Task: estimate the HISS result for the (110) facet of Y-Au-Ga compound Y3Au2Ga (P4/mmm, tetragonal) (film thickness 5.0 Å) (remark: doubtful: it includes the strain energy of another functional's geometry).
Answer: surface energy per unit area 1.13 J m-2

Task: estimate the PET-MAD-S 1.6 (machine-learned potential) result for C1 Ge4 Si5 (010) (Cm, monoclinic) (film thickness 3.7 Å).
Answer: surface energy per unit area 1.05 J m-2

Q: What does PBEsol+D3(BJ) give for α-Mg2C3 (100) (film thickness 13.2 Å) (remark: doubtful: it includes the strain energy of another functional's geometry)?
A: The surface energy per unit area is 1.73 J m-2.

Task: estimate the PET-MAD-S 1.6 (machine-learned potential) result for the (11-20) facet of yttrium platinum telluride (Y2PtTe) (R-3m, rhombohedral) (film thickness 6.1 Å).
Answer: surface energy per unit area 1.02 J m-2

Q: What does HSE12s give for Ge1 Ir1 Se1 (100) (P21, monoclinic) (film thickness 11.2 Å) (remark: doubtful: it includes the strain energy of another functional's geometry)?
A: The surface energy per unit area is 0.99 J m-2.

Q: What does HSE06 give for the (110) facet of Zr-Pt-Al-Bi compound Zr2Pt2AlBi (I-42d, tetragonal) (film thickness 6.7 Å) (remark: doubtful: it includes the strain energy of another functional's geometry)?
A: The surface energy per unit area is 1.76 J m-2.

Q: What does HSE06 give for the (100) facet of Sc-Zr-Ti-Al compound ScZrTiAl (P4/nmm, tetragonal) (film thickness 8.3 Å) (remark: doubtful: it includes the strain energy of another functional's geometry)?
A: The surface energy per unit area is 1.60 J m-2.

Q: What does PBEsol give for the (11-20) facet of Sr-Ir-Zn compound Sr2IrZn (R3m, rhombohedral) (film thickness 10.8 Å)?
A: The surface energy per unit area is 0.78 J m-2.

Task: estimate the optPBE-vdW result for the (001) facet of magnesium rhodium germanide (MgRh4Ge6) (I-42m, tetragonal) (film thickness 4.5 Å) (remark: doubtful: it includes the strain energy of another functional's geometry).
Answer: surface energy per unit area 1.26 J m-2

Task: estimate the SG4 result for Cd2 Hg1 Se2 Te1 (010) (Cm, monoclinic) (film thickness 4.4 Å) (remark: doubtful: it includes the strain energy of another functional's geometry).
Answer: surface energy per unit area 0.18 J m-2

Task: estimate the r2SCAN result for the (010) facet of gallium aluminum telluride (GaAlTe3) (Cc, monoclinic) (film thickness 6.3 Å).
Answer: surface energy per unit area 0.35 J m-2

Q: What does optB86b-vdW give for the (100) facet of bismuth selenide (Bi2Se3) (P21/m, monoclinic) (film thickness 7.2 Å) (remark: doubtful: it includes the strain energy of another functional's geometry)?
A: The surface energy per unit area is 0.23 J m-2.